Computed values

Within transition-state theory on rev-vdW-DF2 with r2SCAN+rVV10's prefactor, an isolated Ru adatom on clean β-Si$_3$N$_4$(0001) (remark: the same calculation in r2SCAN+rVV10 missed its lab check on barriers; assumes that the spin changes freely along the path; the surface is metastable, as it has a lower form) is found to have a single-path hopping rate in the most favourable direction at 25 °C of 5.5e-25 s⁻¹, a single-path hopping rate in the most favourable direction at 100 °C of 1.4e-17 s⁻¹, a single-path hopping rate in the most favourable direction at 250 °C of 3.9e-09 s⁻¹ and a single-path hopping rate in the most favourable direction at 400 °C of 0.00019 s⁻¹. Within transition-state theory on RPBE, N/TiN(100) (single adatom, bare surface) (remark: the same calculation in r2SCAN+rVV10 missed its lab check on barriers; the prefactor is assumed, and may be tenfold off) is found to have a single-path hopping rate in the most favourable direction at 25 °C of 42 s⁻¹, a single-path hopping rate in the most favourable direction at 100 °C of 9200 s⁻¹, a single-path hopping rate in the most favourable direction at 250 °C of 4.7e+06 s⁻¹ and a single-path hopping rate in the most favourable direction at 400 °C of 1.6e+08 s⁻¹. Within transition-state theory on RPBE with PBEsol's prefactor, a single Co adatom on one layer of pseudomorphic Co on Cu(111) (remark: not checked against measurements; the added element's arrangement is assumed) is found to have a single-path hopping rate in the most favourable direction at 25 °C of 7.1e+10 s⁻¹. one copper adatom on a 1×1 commensurate silver overlayer two atomic layers thick on Mo(110) was studied in transition-state theory on PBEsol with r2SCAN+rVV10's prefactor (remark: not checked against measurements; probably depends on the cell's size; the added element's arrangement is assumed), where its single-path hopping rate in the most favourable direction at 25 °C equals 7.6e+06 s⁻¹, its single-path hopping rate in the most favourable direction at 100 °C equals 1e+08 s⁻¹, its single-path hopping rate in the most favourable direction at 250 °C equals 2e+09 s⁻¹ and its single-path hopping rate in the most favourable direction at 400 °C equals 1e+10 s⁻¹. Within transition-state theory on r2SCAN+rVV10, an isolated Rh adatom on Rh(111) with 0.25 ML O (remark: not checked against measurements; the slab's magnetism may be an artefact; the added element's arrangement is assumed; the prefactor is assumed, and may be tenfold off) is found to have a single-path hopping rate in the most favourable direction at 25 °C of 1.5e+06 s⁻¹, a single-path hopping rate in the most favourable direction at 100 °C of 3.9e+07 s⁻¹, a single-path hopping rate in the most favourable direction at 250 °C of 1.8e+09 s⁻¹ and a single-path hopping rate in the most favourable direction at 400 °C of 1.6e+10 s⁻¹. an isolated Ru adatom on Ta(110) under 3% biaxial tensile strain was studied in transition-state theory on PBEsol with r2SCAN+rVV10's prefactor (remark: not checked against measurements), where its single-path hopping rate in the most favourable direction at 25 °C equals 0.33 s⁻¹, its single-path hopping rate in the most favourable direction at 100 °C equals 120 s⁻¹, its single-path hopping rate in the most favourable direction at 250 °C equals 91000 s⁻¹ and its single-path hopping rate in the most favourable direction at 400 °C equals 3.7e+06 s⁻¹. Within transition-state theory on PBEsol, a Re monomer on W(211) (remark: the same calculation in r2SCAN+rVV10 missed its lab check on barriers) is found to have a single-path hopping rate in the most favourable direction at 25 °C of 0.00067 s⁻¹, a single-path hopping rate in the most favourable direction at 100 °C of 0.87 s⁻¹, a single-path hopping rate in the most favourable direction at 250 °C of 3100 s⁻¹ and a single-path hopping rate in the most favourable direction at 400 °C of 290000 s⁻¹. a single N adatom on Pt(111) was studied in transition-state theory on r2SCAN+rVV10 (remark: this method missed its lab check on barriers; the program warned about an electronic state), where its single-path hopping rate in the most favourable direction at 25 °C equals 0.019 s⁻¹, its single-path hopping rate in the most favourable direction at 100 °C equals 17 s⁻¹, its single-path hopping rate in the most favourable direction at 250 °C equals 41000 s⁻¹ and its single-path hopping rate in the most favourable direction at 400 °C equals 3.1e+06 s⁻¹. a single adsorbed Ru atom on Ru(0001) surface-alloyed with Bi to 25% of the top layer was studied in transition-state theory on r2SCAN+rVV10 with PBEsol's prefactor (remark: not checked against measurements; the program warned about an electronic state; the slab's magnetism may be an artefact; the clean slab's structure differs between functionals; the added element's arrangement is assumed), where its single-path hopping rate in the most favourable direction at 25 °C equals 0.00043 s⁻¹, its single-path hopping rate in the most favourable direction at 100 °C equals 0.68 s⁻¹, its single-path hopping rate in the most favourable direction at 250 °C equals 3000 s⁻¹ and its single-path hopping rate in the most favourable direction at 400 °C equals 310000 s⁻¹. Within transition-state theory on RPBE with rev-vdW-DF2's prefactor, one Co atom adsorbed on the Ta-terminated side of a clean θ-TaN(0001) slab (remark: the same calculation in r2SCAN+rVV10 missed its lab check on barriers; functionals disagree on its spin) is found to have a single-path hopping rate in the most favourable direction at 25 °C of 2.5e+08 s⁻¹, a single-path hopping rate in the most favourable direction at 100 °C of 1.7e+09 s⁻¹, a single-path hopping rate in the most favourable direction at 250 °C of 1.6e+10 s⁻¹ and a single-path hopping rate in the most favourable direction at 400 °C of 5.3e+10 s⁻¹. Within transition-state theory on RPBE, a single Mo adatom on Co(0001) with 0.25 ML Sn substituted into the top layer (remark: not checked against measurements; the adatom is metastable, as it's lower once it enters or rearranges the surface; the added element's arrangement is assumed) is found to have a single-path hopping rate in the most favourable direction at 25 °C of 0.12 s⁻¹, a single-path hopping rate in the most favourable direction at 100 °C of 56 s⁻¹, a single-path hopping rate in the most favourable direction at 250 °C of 61000 s⁻¹ and a single-path hopping rate in the most favourable direction at 400 °C of 2.9e+06 s⁻¹. a Co monomer on Pd(111) was studied in transition-state theory on RPBE with PBEsol's prefactor (remark: the same calculation in r2SCAN+rVV10 missed its lab check on barriers; the slab's magnetism may be an artefact), where its single-path hopping rate in the most favourable direction at 25 °C equals 3e+10 s⁻¹ and its single-path hopping rate in the most favourable direction at 100 °C equals 7.7e+10 s⁻¹. Within transition-state theory on rev-vdW-DF2, Mo/RuAl(110) (single adatom, bare surface) (remark: the same calculation in r2SCAN+rVV10 missed its lab check on barriers) is found to have a single-path hopping rate in the most favourable direction at 25 °C of 2.6e-12 s⁻¹, a single-path hopping rate in the most favourable direction at 100 °C of 1.9e-07 s⁻¹, a single-path hopping rate in the most favourable direction at 250 °C of 0.065 s⁻¹ and a single-path hopping rate in the most favourable direction at 400 °C of 76 s⁻¹. Within transition-state theory on rev-vdW-DF2 with r2SCAN+rVV10's prefactor, a single Ti adatom on graphene (remark: the same calculation in r2SCAN+rVV10 missed its lab check on barriers) is found to have a single-path hopping rate in the most favourable direction at 25 °C of 88000 s⁻¹, a single-path hopping rate in the most favourable direction at 100 °C of 3.9e+06 s⁻¹, a single-path hopping rate in the most favourable direction at 250 °C of 2.9e+08 s⁻¹ and a single-path hopping rate in the most favourable direction at 400 °C of 3.2e+09 s⁻¹. a single Si adatom on bare Si(100), with buckled dimers (p(2×2)) was studied in transition-state theory on r2SCAN+rVV10 (remark: this method missed its lab check on barriers; the search for paths was incomplete; a saddle lies slightly off the traced path; probably depends on the cell's size), where its single-path hopping rate in the most favourable direction at 25 °C equals 1.1 s⁻¹, its single-path hopping rate in the most favourable direction at 100 °C equals 410 s⁻¹, its single-path hopping rate in the most favourable direction at 250 °C equals 350000 s⁻¹ and its single-path hopping rate in the most favourable direction at 400 °C equals 1.4e+07 s⁻¹. Within transition-state theory on PBEsol with r2SCAN+rVV10's prefactor, a H monomer on Al(111) (remark: the same calculation in r2SCAN+rVV10 missed its lab check on barriers; only a scale, as the barrier is under 3 kT) is found to have a single-path hopping rate in the most favourable direction at 400 °C of 1.2e+12 s⁻¹.